DFT results

orthorhombic Ca2CoFeO5 in Ima2, #46
functional: HSE06
computed energy band gap: 2.41 eV

monoclinic Nb35ReN18 in Cm, #8
functional: r²SCAN
cell volume per atom: 13.4 Å³ per atom